Simulation summary

DFT (r2SCAN) gives Cd2OTe [I-42d] a lattice parameter a of 5.797 Å, a unit-cell edge length c of 11.33 Å, a density ρ of 6.430 g/cm3, an average distance from each atom to its closest neighbor of 2.374 Å, a minimum distance from O to its nearest neighbors of 2.218 Å and a longest O–neighbour distance in the first coordination sphere of 2.218 Å.